Li2ScBiS4 (C2/m), (010) surface, 3.8 Å film | GGA-PBE | mean distance to the nearest neighbour 2.407 Å | distance between the film's outermost nuclei 2.390 Å | shortest distance between two atoms 2.379 Å